Simulation summary

r2SCAN on HSE06 geometries run on rutile SnO2 (space group P42/mnm), N on O's site next to N on O's site, charge -1, spin 1/2, about Cs symmetry, nucleus: Sn with 5 O at 2.04 to 2.09 Å and 1 N at 2.10 Å, 2.1 Å from the atom with the most spin finished: net spin on the atom (in its Voronoi cell) = -0.006 electrons
harmonic transition-state theory on optB88-vdW//rev-vdW-DF2 run on HI* → H* + I* on IrAl(110) (Al/Ir-terminated) with 4.9 I/nm² preadsorbed, in-plane cell area 1.02 nm² (remark: the same calculation in rev-vdW-DF2 missed its lab check on clean surfaces' barriers) finished: log10 of the forward rate constant in s⁻¹ (200 °C) = 11.6, log10 of the forward rate constant in s⁻¹ (300 °C) = 11.9, log10 of the forward rate constant in s⁻¹ (400 °C) = 12.0, log10 of the backward rate constant in s⁻¹ (300 °C, per site at unit coverages) = 3.0
HSE06 (relaxed in HSE06) + transition-state theory with r2SCAN prefactors run on O-site F dopant in amorphous InGaZnO (In/Ga/Zn = 1/3/2), site average (remark: a learned potential made the glass; not checked against measurements; a lower hop is often missed; one hop doesn't show how mobile it is) finished: log10 of the lowest-barrier hop's rate per second (charge +1, F moves to another place, at 100 °C) = -9.3, log10 of the lowest-barrier hop's rate per second (charge +1, F moves to another place, at 250 °C) = -3.0, log10 of the lowest-barrier hop's rate per second (charge +1, F moves to another place, at 400 °C) = 0.5
harmonic transition-state theory on RPBE//rev-vdW-DF2 run on decomposition of surface-bound CH3CH2OH to surface-bound CH3CH2O and H on Ir(111) with 7.8 coadsorbed CO per nm², in-plane cell area 1.03 nm² (remark: the layer rearranges into a higher form than its reference, and a lower one may exist; any barrier to entering the layer is left out) finished: log10 of the reaction probability per collision from the gas (300 °C, if the layer doesn't block it) = -17.6